Computed values

We ran r2SCAN+rVV10 on Ca2MgBiSb [Cmc2_1] and found that its √⟨u_a²⟩ of Ca at 298 K is 0.111 Å, its root-mean-square displacement of calcium atoms along b at 298 K is 0.119 Å, its u_rms of Ca along c at 298 K is 0.150 Å, its √⟨u_a²⟩ of Mg at 298 K is 0.105 Å, its root-mean-square displacement of magnesium atoms along b at 298 K is 0.117 Å and its u_rms of Mg along c at 298 K is 0.127 Å. We ran r2SCAN meta-GGA on Zr(AsO4)F [C2/m] and found that its frequency of the most intense IR-active phonon is 735 cm^-1, its IR intensity of the most intense mode is 1202 km/mol, its total infrared intensity is 6225 km/mol and its highest polar longitudinal optical phonon frequency is 1046 cm^-1. When holes in ZnV2O6 [Pbcn] is calculated with r2SCAN + SOC, the Seebeck coefficient S at T = 300 K and doping concentration 1e+18 cm⁻³ is 785 μV K⁻¹, the Seebeck coefficient S at T = 300 K and doping concentration 1e+19 cm⁻³ is 587 μV K⁻¹, the Seebeck coefficient S at T = 300 K and doping concentration 1e+20 cm⁻³ is 389 μV K⁻¹ and the Seebeck coefficient S at T = 300 K and doping concentration 1e+21 cm⁻³ is 193 μV K⁻¹. We ran r2SCAN+rVV10 on BiIn2S4 [P4/nnc] (T = 600 K) and found that its cubic anharmonicity of the forces at classical thermal amplitudes as a percentage of the harmonic term is 27, its four-phonon percentage of the total scattering rate of heat-carrying phonons is 19 and its off-diagonal contribution to lattice thermal conductivity in percent is 21. We ran r2SCAN+U+rVV10 on LiAgMnI4 [I-4] and found that its average frequency weighted by the Li partial VDOS is 286 cm^-1, its average frequency weighted by the Ag partial VDOS is 68 cm^-1, its average frequency weighted by the Mn partial VDOS is 152 cm^-1 and its average frequency weighted by the I partial VDOS is 73 cm^-1. We ran r2SCAN meta-GGA on CsCl-type HoZn and found that its temperature coefficient of resistivity at 300 K is 0.35 % per K, its resistivity ρ at T = 77 K is 9.0 μΩ·cm, its electrical resistivity ρ at 300 K of a 8 nm wire oriented along the most favourable of the three axes is 59 μΩ·cm, its current-weighted average electron MFP ⟨ℓ⟩ at 300 K is 2.6 nm, its Drude scattering time τ at 300 K is 5.2 fs and its electronic thermal conductivity κe at 300 K estimated using the Wiedemann-Franz law is 16 W/(m·K). When Ca2AlVO5 [Cm] is calculated with r2SCAN+U, the F_vib including zero-point energy at 50 K is 69 meV atom⁻¹, the F_vib including zero-point energy at 100 K is 68 meV atom⁻¹, the F_vib including zero-point energy at 200 K is 61 meV atom⁻¹, the F_vib including zero-point energy at 298 K is 46 meV atom⁻¹, the F_vib including zero-point energy at 600 K is -35 meV atom⁻¹ and the F_vib including zero-point energy at 1000 K is -198 meV atom⁻¹. When electrons in IrBiP [P21/c] is calculated with HSE06 + SOC, the max. power factor/τ (T = 300 K) is 8.2 ×10¹⁰ W/(m K² s), the max. power factor/τ (T = 600 K) is 25 ×10¹⁰ W/(m K² s) and the max. power factor/τ (T = 900 K) is 44 ×10¹⁰ W/(m K² s). When GaSiPS [P3m1] (T = 600 K) is calculated with r2SCAN+rVV10, the median free path of the heat carriers is 66 nm, the median group speed of heat-conducting phonon modes is 3.2 km s⁻¹ and the median lifetime of heat-carrying phonons is 22 ps. We ran r2SCAN + SOC on conduction electrons in LiSrSbS3 [P2_1/c] and found that its Seebeck coefficient S at T = 300 K and doping concentration 1e+18 cm⁻³ is -414 μV K⁻¹, its Seebeck coefficient S at T = 300 K and doping concentration 1e+19 cm⁻³ is -224 μV K⁻¹, its Seebeck coefficient S at T = 300 K and doping concentration 1e+20 cm⁻³ is -79 μV K⁻¹ and its Seebeck coefficient S at T = 300 K and doping concentration 1e+21 cm⁻³ is -23 μV K⁻¹. When Cs2NaVO4 [P21/m] is calculated with r2SCAN meta-GGA, the average self-force constant of Cs is 39 N/m, the average self-force constant of Na is 57 N/m, the average self-force constant of V is 809 N/m and the average self-force constant of O is 209 N/m. We ran r2SCAN meta-GGA on beta-dimagnesium silicate (T = 300 K) and found that its κ_lat (a axis) is 24 W/(m·K), its b-axis lattice thermal conductivity is 19 W/(m·K) and its LTC along the c-axis is 18 W/(m·K). Measurements on Mg2SiO4 (forsterite, Pnma) find a thermal conductivity of 3 W/(m K) (ceramic, 298 K) and a thermal conductivity of 3 W/(m K) (ceramic, approximate typical value). When L12 Ag3In is calculated with r2SCAN meta-GGA, the phonon energy at 50% accumulation of the 77 K electrical resistivity is 8.6 meV. We ran r2SCAN+U on Al2V2O7 [C2/c] and found that its largest phonon frequency in the Brillouin zone is 1007 cm^-1, its frequency of the uppermost LO branch as q → 0 is 1007 cm^-1, its mean vibrational frequency is 436 cm^-1, its ΘD from the first moment of the phonon DOS is 836 K, its width of the widest forbidden frequency range between phonon bands is 0 cm^-1 and its vibrational energy at 0 K is 81.1 meV atom⁻¹. We ran r2SCAN meta-GGA on Ca2Rh5B4 [Fmmm] and found that its average linear coefficient of thermal expansion (CTE) at 1000 K is 9.9 ppm/°C and its average linear coefficient of thermal expansion (CTE) at 1300 K is 10.0 ppm/°C. We ran r2SCAN meta-GGA on Er4Ir7Ge6 [Im-3m] and found that its average self-force constant of Er is 135 N/m, its average self-force constant of Ir is 208 N/m and its average self-force constant of Ge is 183 N/m.